Relaxed structures from a DFT study of 4H-SiC (P63mc) with Zn on 2.78% of the Si sites (1.3×10²¹ cm⁻³); periodic array of neutral dopants, site beside 4 C (hexagonal), at the undoped r2SCAN lattice

They can include metastable forms, forms that only their symmetry keeps from distorting, and reference structures, such as a clean host or a free molecule. Many lattices were held, and may come from another functional.

A doped cell (36 C, 35 Si and 1 Zn atoms, net moment 0.1 μB), relaxed in r2SCAN on the undoped crystal's lattice:
72
Lattice="9.2335 0 0 -4.6167 7.9964 0 0 0 10.0772" pbc="T T T"
Si -1.529 2.666 0.009
Si 1.529 2.666 0.009
Si 4.617 2.665 0.005
Si -3.073 5.339 0.009
Si 3.073 5.339 0.009
Si -1.544 7.988 0.009
Si 1.544 7.988 0.009
Zn 0 0 0.054
C -1.536 2.664 1.892
C 1.536 2.664 1.892
C 4.617 2.665 1.889
C -3.078 5.334 1.892
C 0 5.331 1.884
C 3.078 5.334 1.892
C -1.541 7.995 1.892
C 1.541 7.995 1.892
C 0 0 2.041
Si 0 1.77 2.54
Si 3.077 1.776 2.519
Si 6.157 1.776 2.519
Si -1.539 4.443 2.518
Si 1.539 4.443 2.518
Si 4.617 4.444 2.519
Si -3.084 7.112 2.54
Si 0 7.108 2.518
Si 3.084 7.112 2.54
C 0 1.791 4.434
C 3.077 1.777 4.413
C 6.156 1.777 4.413
C -1.537 4.444 4.407
C 1.537 4.444 4.407
C 4.617 4.443 4.413
C -3.066 7.101 4.434
C 0 7.106 4.407
C 3.066 7.101 4.434
Si 0 0 5.032
Si -1.538 2.671 5.036
Si 1.538 2.671 5.036
Si 4.617 2.665 5.036
Si -3.073 5.329 5.036
Si 0 5.331 5.034
Si 3.073 5.329 5.036
Si -1.534 7.993 5.036
Si 1.534 7.993 5.036
C 0 0 6.931
C -1.54 2.674 6.917
C 1.54 2.674 6.917
C 4.617 2.665 6.927
C -3.071 5.326 6.917
C 0 5.331 6.923
C 3.071 5.326 6.917
C -1.531 7.993 6.917
C 1.531 7.993 6.917
Si 1.553 0.896 7.547
Si 7.681 0.896 7.547
Si 4.617 6.204 7.547
Si 4.617 0.889 7.557
Si 0 3.553 7.552
Si 3.078 3.554 7.557
Si 6.155 3.554 7.557
Si -1.54 6.22 7.552
Si 1.54 6.22 7.552
C 1.656 0.956 9.393
C 7.578 0.956 9.393
C 0 3.556 9.448
C 4.617 6.085 9.393
C -1.537 6.218 9.448
C 1.537 6.218 9.448
C 4.617 0.889 9.452
C 3.078 3.554 9.452
C 6.155 3.554 9.452
Si 0 5.331 10.075

A doped cell (36 C, 35 Si and 1 Zn atoms), relaxed in r2SCAN on the undoped crystal's lattice:
72
Lattice="9.2335 0 0 -4.6167 7.9964 0 0 0 10.0772" pbc="T T T"
Si 7.695 2.664 0
Si 0.002 5.332 0
Si 6.154 5.332 0
C 0.118 0.068 1.825
C 6.037 0.068 1.825
C 3.078 5.194 1.825
C 3.078 0.003 1.885
C -1.539 2.668 1.889
C 1.541 2.664 1.885
C 4.614 2.664 1.885
C -3.076 5.33 1.889
C -0.002 5.33 1.889
Si -0.008 1.776 2.529
Si 3.078 1.777 2.525
Si 6.163 1.776 2.529
Si -1.539 4.442 2.524
Si 1.536 4.449 2.529
Si 4.62 4.449 2.529
Si -3.082 7.102 2.529
Si 0.005 7.102 2.529
Zn 3.078 7.108 2.563
C -0.001 1.775 4.416
C 3.078 1.777 4.414
C 6.157 1.775 4.416
C -1.539 4.442 4.416
C 1.54 4.445 4.416
C 4.615 4.445 4.416
C -3.08 7.108 4.416
C 0.002 7.108 4.416
C 3.078 7.108 4.548
Si 1.538 2.666 5.035
Si 4.618 2.666 5.035
Si 7.695 2.664 5.039
Si 0.002 5.332 5.039
Si 6.154 5.332 5.039
Si -1.539 7.995 5.035
Si 3.078 5.342 5.055
Si 1.548 7.991 5.055
Si 4.607 7.991 5.055
C 0.011 0.006 6.946
C 6.145 0.006 6.946
C -1.539 2.666 6.927
C 1.537 2.666 6.919
C 4.618 2.666 6.919
C -3.077 5.331 6.927
C 0 5.331 6.927
C 3.078 5.318 6.946
C -1.539 7.995 6.919
Si 1.546 0.893 7.552
Si 4.609 0.893 7.552
Si 7.695 0.889 7.559
Si 3.078 3.545 7.552
Si 0 3.554 7.555
Si 6.155 3.554 7.555
Si -1.539 6.22 7.555
Si 1.538 6.219 7.559
Si 4.617 6.219 7.559
C 1.552 0.896 9.435
C 4.604 0.896 9.435
C 3.078 3.539 9.435
C 7.695 0.891 9.452
C 0 3.554 9.452
C 6.155 3.554 9.452
C -1.539 6.22 9.452
C 1.536 6.218 9.452
C 4.619 6.218 9.452
Si 0.007 0.004 10.063
Si 3.078 0.002 10.074
Si 6.149 0.004 10.063
Si 1.541 2.664 10.074
Si 4.615 2.664 10.074
Si 3.078 5.323 10.063

A doped cell (36 C, 35 Si and 1 Zn atoms, net moment 1.9 μB), relaxed in r2SCAN on the undoped crystal's lattice:
72
Lattice="9.2335 0 0 -4.6167 7.9964 0 0 0 10.0772" pbc="T T T"
Si -1.539 2.665 0.002
Si -3.078 5.331 0.002
Si 0.001 5.331 0.002
C 0.123 0.071 1.839
C 6.033 0.071 1.839
C 3.078 5.189 1.839
C 3.078 0.001 1.886
C -1.539 2.667 1.89
C 1.54 2.665 1.886
C 4.616 2.665 1.886
C -3.076 5.33 1.89
C -0.001 5.33 1.89
Si -0.002 1.78 2.524
Si 3.078 1.777 2.52
Si 6.158 1.78 2.524
Si -1.539 4.442 2.522
Si 1.535 4.443 2.524
Si 4.62 4.443 2.524
Si -3.076 7.105 2.524
Si -0.002 7.105 2.524
Zn 3.078 7.108 2.524
C 0 1.778 4.416
C 3.078 1.777 4.413
C 6.155 1.778 4.416
C -1.539 4.442 4.416
C 1.538 4.442 4.416
C 4.617 4.442 4.416
C -3.077 7.108 4.416
C -0.001 7.108 4.416
C 3.078 7.108 4.562
Si 0.005 0.003 5.046
Si 3.078 -0.001 5.035
Si 6.15 0.003 5.046
Si -1.539 2.665 5.039
Si 1.538 2.666 5.035
Si 4.617 2.666 5.035
Si -3.078 5.331 5.039
Si 0 5.331 5.039
Si 3.078 5.325 5.046
C 0.007 0.004 6.942
C 6.148 0.004 6.942
C -1.539 2.666 6.928
C 1.538 2.666 6.921
C 4.618 2.666 6.921
C -3.078 5.331 6.928
C 0 5.331 6.928
C 3.078 5.323 6.942
C -1.539 7.995 6.921
Si 1.547 0.893 7.553
Si 4.609 0.893 7.553
Si 7.695 0.89 7.56
Si 3.078 3.545 7.553
Si 0 3.554 7.558
Si 6.155 3.554 7.558
Si -1.539 6.22 7.558
Si 1.538 6.219 7.56
Si 4.618 6.219 7.56
C 1.55 0.895 9.438
C 4.606 0.895 9.438
C 3.078 3.541 9.438
C 7.695 0.89 9.454
C 0 3.554 9.453
C 6.155 3.554 9.453
C -1.539 6.22 9.453
C 1.538 6.219 9.454
C 4.618 6.219 9.454
Si 0.006 0.004 10.067
Si 3.078 0.001 10.075
Si 6.149 0.004 10.067
Si 1.54 2.665 10.075
Si 4.616 2.665 10.075
Si 3.078 5.324 10.067
